Computed values

Formula	System	Theory	Remark	Result
bare TiN(100)	reaction [CH3O]* + Hf(NMe2)4 → NMe2* + [CH3O]Hf(NMe2)3 (Hf(NMe2)4 = tetrakis(dimethylamido)hafnium) at a full inhibitor layer of trimethoxy(propyl)silane (bound by Si(nPr)(OMe)3 → SiC5H13O2* + CH3O*; 1.7 per nm²), 1.78 nm² cell, gas at 10 Pa	transition-state theory on optB88-vdW//r²SCAN+rVV10	not checked against measurements; an unconfirmed saddle; with estimated vibrations	log10 of the reaction probability per collision (250 °C) -13.9
gas-phase formation of Rh(CH2CHCH2)2(SiH3) and SiH3CH2CHCH2 from Rh(CH2CHCH2)3 and Si2H6 by silylation	-	transition-state theory with Eckart tunneling on ωB97M-V//ωB97X-D3(BJ)	not checked against measurements	log10 of the reaction probability per collision (100 °C, high-pressure limit) -11.6; log10 of the reaction probability per collision (200 °C, high-pressure limit) -10.4; log10 of the reaction probability per collision (300 °C, high-pressure limit) -9.7; log10 of the reaction probability per collision (400 °C, high-pressure limit) -9.1
gas-phase protolysis Mo(CH2CHCH2)Cp(CO)2 + HCOOH → Mo(HCOO)Cp(CO)2 + CH3CHCH2	-	transition-state theory with Eckart tunneling on ωB97M-V//ωB97X-D3(BJ)	this method missed its lab check on rates; a lower saddle may exist	log10 of the reaction probability per collision (100 °C, high-pressure limit) -21.0; log10 of the reaction probability per collision (200 °C, high-pressure limit) -17.7; log10 of the reaction probability per collision (300 °C, high-pressure limit) -15.5; log10 of the reaction probability per collision (400 °C, high-pressure limit) -13.9
bare Mo(110)	reaction MoO2Cl2 → MoO2Cl* + Cl* at a full inhibitor layer of benzaldehyde (bound by benzaldehyde → C7H5O* + ½ H2; 2.0 per nm²), less one molecule per cell,, 1.54 nm² cell, gas at 10 Pa	transition-state theory on rev-vdW-DF2//r²SCAN+rVV10	not checked against measurements; an upper limit; with estimated vibrations	log10 of the reaction probability per collision (400 °C) 0.0
homogeneous gas reaction in which WCl6 and Zn(C2H5)2 swap ligands to yield W(C2H5)Cl5 and Zn(C2H5)Cl	-	transition-state theory with Eckart tunneling on ωB97M-V//ωB97X-D3(BJ) (ωB97X-V for some structures)	not checked against measurements	log10 of the reaction probability per collision (100 °C, high-pressure limit) -14.2; log10 of the reaction probability per collision (200 °C, high-pressure limit) -12.4; log10 of the reaction probability per collision (300 °C, high-pressure limit) -11.1; log10 of the reaction probability per collision (400 °C, high-pressure limit) -10.2
model native oxide of Mo: a-MoO3, 4.1 OH nm⁻²	reaction HfCp2Me2 → HfC12H16* (in which its Hf-C bond parts; HfCp2Me2 = bis(cyclopentadienyl)dimethylhafnium), 10 Pa gas pressure, 1.46 nm² cell	transition-state theory on r²SCAN+rVV10	this method missed its lab check on sticking probabilities; a spin crossing wasn't calculated; an upper limit; no saddle was found; one patch of a glass that a learned potential made	log10 of the reaction probability per collision (250 °C) 0.0
bare W(110)	reaction WOCl4 → WOCl* + Cl* + Cl* + Cl* (in which further bonds part too), 1.13 nm² cell, gas at 10 Pa	transition-state theory on rev-vdW-DF2//r²SCAN+rVV10	this method missed its lab check on sticking probabilities; an upper limit; no saddle was found	log10 of the reaction probability per collision (250 °C) 0.0
clean ruthenium (0001) surface	reaction SiH3(NiPr2) → SiH2(NiPr2)* + H* (SiH3(NiPr2) = (diisopropylamino)silane) at a full inhibitor layer of (dimethylamino)trimethylsilane (bound by SiMe3(NMe2) → SiC5H14N* + ½ H2; 1.9 per nm²), less one molecule per cell,, 10 Pa gas pressure, 1.57 nm² cell	transition-state theory on optB88-vdW//r²SCAN+rVV10	not checked against measurements; an upper limit; with estimated vibrations	log10 of the reaction probability per collision (250 °C) 0.0
gas-phase reaction MoO2Br2 + Si(OH)2(OSiH3)2 → MoO(OSi(OH)(OSiH3)2)(OH)Br2	second reactant: a molecular model of a geminal silanol; surface modeled: silica	transition-state theory with Eckart tunneling on ωB97M-V//ωB97X-D3(BJ)	not checked against measurements	log10 of the reaction probability per collision (100 °C, high-pressure limit) -16.2; log10 of the reaction probability per collision (200 °C, high-pressure limit) -14.6; log10 of the reaction probability per collision (300 °C, high-pressure limit) -13.5; log10 of the reaction probability per collision (400 °C, high-pressure limit) -12.7
amorphous Ta2O5 with 4.7 OH per nm²	reaction O-H* + HfCl4 → O-HfCl3* + HCl at a full inhibitor layer of bis(dimethylamino)dimethylsilane (bound by SiMe2(NMe2)2 + H* → SiC4H12N* + C2H7N; 3.1 per nm²), less one molecule per cell,, 1.27 nm² cell, gas at 10 Pa	transition-state theory on rev-vdW-DF2//r²SCAN+rVV10	not checked against measurements; one patch of a glass that a learned potential made; other bonds change too; the slab has a lower form; with estimated vibrations	log10 of the reaction probability per collision (250 °C) -3.6
bare C54-phase TiSi2(001)	reaction Ru(chd)(CO)3 → C9H7O3Ru* + H* (by C-H scission; Ru(chd)(CO)3 = tricarbonyl(1,3-cyclohexadiene)ruthenium), 10 Pa gas pressure, 1.57 nm² cell	transition-state theory on optB88-vdW//r²SCAN+rVV10	r2SCAN+rVV10 missed its lab check on sticking probabilities; the slab has a lower form; with estimated vibrations	log10 of the reaction probability per collision (250 °C) 0.0
clean cobalt (0001) surface	reaction MoCl5 → MoCl4* + Cl*, 10 Pa gas pressure, 0.84 nm² cell	transition-state theory on rev-vdW-DF2//r²SCAN+rVV10	this method missed its lab check on sticking probabilities; an upper limit; no saddle was found	log10 of the reaction probability per collision (250 °C) 0.0
a-TiO2 (4.1 OH/nm²)	reaction O-H* + TiCl4 → O-TiCl3* + HCl at a full inhibitor layer of aniline (bound by aniline + OH* → C6H6N* + H2O; 2.7 per nm²), 10 Pa gas pressure, 1.46 nm² cell	transition-state theory on r²SCAN+rVV10	not checked against measurements; one patch of a glass that a learned potential made; with estimated vibrations	log10 of the reaction probability per collision (250 °C) 0.0
the gas-phase protolysis Rh(CH2CHCHCH2)Cp + HCOOH → Rh(CH2CHCHCH2)(HCOO) + CpH	-	transition-state theory with Eckart tunneling on ωB97M-V//ωB97X-D3(BJ)	this method missed its lab check on rates	log10 of the reaction probability per collision (100 °C, high-pressure limit) -21.5; log10 of the reaction probability per collision (200 °C, high-pressure limit) -18.2; log10 of the reaction probability per collision (300 °C, high-pressure limit) -16.0; log10 of the reaction probability per collision (400 °C, high-pressure limit) -14.4
gas-phase reaction Si(CH3)3(NHSi(CH3)3) + C6H5OH → Si(CH3)3(OC6H5) + Si(CH3)3(NH2)	second reactant: a molecular model of a phenolic hydroxyl; surface modeled: an oxidised carbon mask, or a resist	transition-state theory with Eckart tunneling on ωB97M-V//ωB97X-D3(BJ)	not checked against measurements; part of the path wasn't followed, so the barrier may be higher	log10 of the reaction probability per collision (100 °C, high-pressure limit) -18.2; log10 of the reaction probability per collision (200 °C, high-pressure limit) -15.9; log10 of the reaction probability per collision (300 °C, high-pressure limit) -14.5; log10 of the reaction probability per collision (400 °C, high-pressure limit) -13.4
abstraction reaction SiH2Cl2 + CF3 → SiHCl2 + CHF3 in the gas phase	-	transition-state theory with Eckart tunneling on ωB97M-V//ωB97X-D3(BJ)	-	log10 of the reaction probability per collision (100 °C, high-pressure limit) -6.3; log10 of the reaction probability per collision (200 °C, high-pressure limit) -5.8; log10 of the reaction probability per collision (300 °C, high-pressure limit) -5.5; log10 of the reaction probability per collision (400 °C, high-pressure limit) -5.2
BBr3 + HCl → BBr2Cl + HBr (gas-phase protonolysis)	-	transition-state theory with Eckart tunneling on ωB97M-V//ωB97X-D3(BJ)	this method missed its lab check on rates	log10 of the reaction probability per collision (100 °C, high-pressure limit) -15.5; log10 of the reaction probability per collision (200 °C, high-pressure limit) -13.0; log10 of the reaction probability per collision (300 °C, high-pressure limit) -11.3; log10 of the reaction probability per collision (400 °C, high-pressure limit) -10.1
amorphous Si3N4, surface groups: 4.3 NH2/nm² + 4.3 NH/nm²	reaction N-H* + Ru(EtCp)(dmpd) → N-Ru(EtCp)* + Hdmpd (Ru(EtCp)(dmpd) = (2,4-dimethylpentadienyl)(ethylcyclopentadienyl)ruthenium) at a full inhibitor layer of acetylacetone (enol) (bound by Hacac + NH2* → C5H7O2* + NH3; 3.4 per nm²), less one molecule per cell,, 10 Pa gas pressure, 1.16 nm² cell	transition-state theory on rev-vdW-DF2//r²SCAN+rVV10	not checked against measurements; a higher saddle may lie on the way; from a constrained structure, not a true saddle; its edge-sharing tetrahedra may be unusually reactive; one patch of a glass that a learned potential made; the constraint may raise the top; the slab has a lower form; with estimated vibrations	log10 of the reaction probability per collision (250 °C) -27.0
the gas-phase ligand exchange SiH2Cl2 + Al(N(CH3)2)3 → SiHCl2N(CH3)2 + AlH(N(CH3)2)2	-	transition-state theory with Eckart tunneling on ωB97M-V//ωB97X-D3(BJ)	not checked against measurements; a lower saddle may exist; overstated, as the saddle lies below the reactants	log10 of the reaction probability per collision (100 °C, high-pressure limit) -6.0; log10 of the reaction probability per collision (200 °C, high-pressure limit) -6.2; log10 of the reaction probability per collision (300 °C, high-pressure limit) -6.3; log10 of the reaction probability per collision (400 °C, high-pressure limit) -6.3
gas-phase protolysis Ru(EtCp)(dmpd) + HI → Ru(EtCp)I + Hdmpd	Hdmpd: 2,4-dimethyl-1,3-pentadiene, dmpd: 2,4-dimethylpentadienyl	transition-state theory with Eckart tunneling on ωB97M-V//ωB97X-D3(BJ)	this method missed its lab check on rates; a far lower saddle may exist	log10 of the reaction probability per collision (100 °C, high-pressure limit) -7.5; log10 of the reaction probability per collision (200 °C, high-pressure limit) -6.3; log10 of the reaction probability per collision (300 °C, high-pressure limit) -6.0; log10 of the reaction probability per collision (400 °C, high-pressure limit) -5.8
the gas-phase ligand exchange SiHCl3 + AlH(CH3)2 → SiH2Cl2 + Al(CH3)2Cl	-	transition-state theory with Eckart tunneling on ωB97M-V//ωB97X-D3(BJ)	not checked against measurements; overstated, as the saddle lies below the reactants	log10 of the reaction probability per collision (100 °C, high-pressure limit) -6.0; log10 of the reaction probability per collision (200 °C, high-pressure limit) -6.0; log10 of the reaction probability per collision (300 °C, high-pressure limit) -5.9; log10 of the reaction probability per collision (400 °C, high-pressure limit) -5.8
HfO2 (amorphous, bare surface)	reaction [C6H5N]H* + MoCl5 → [C6H5N]MoCl4* + HCl at a full inhibitor layer of aniline (bound by aniline → C6H6N* + H*; 1.7 per nm²), less one molecule per cell,, 10 Pa gas pressure, 1.19 nm² cell	transition-state theory on rev-vdW-DF2//r²SCAN+rVV10	not checked against measurements; an upper limit; one patch of a glass that a learned potential made; the reference layer relaxed to a lower form; with estimated vibrations	log10 of the reaction probability per collision (400 °C) 0.0
insertion reaction SiH3N(CH3)2 + SiF2 → CH3N(CH3)SiH2SiHF2 in the gas phase	-	transition-state theory with Eckart tunneling on ωB97M-V//ωB97X-D3(BJ)	this method missed its lab check on rates; may be far slower at low pressure	log10 of the reaction probability per collision (100 °C, high-pressure limit) -16.7; log10 of the reaction probability per collision (200 °C, high-pressure limit) -14.4; log10 of the reaction probability per collision (300 °C, high-pressure limit) -12.8; log10 of the reaction probability per collision (400 °C, high-pressure limit) -11.8
AlN(0001), with NH2 on three in four of the top Al atoms and NH3 on the rest, carrying the product of N-H* + RuO4 → N-RuO3(OH)*	reaction RuO3(OH)* + H2 → (RuO3(OH)·H2)* (with its H-H bond parted), 10 Pa gas pressure, 1.00 nm² cell	transition-state theory on rev-vdW-DF2//r²SCAN+rVV10	not checked against measurements; a higher saddle may lie on the way; the polar slab has an unscreened field; the reference surface relaxed to a lower form; the surface rearranged as it relaxed	log10 of the reaction probability per collision (250 °C) -7.8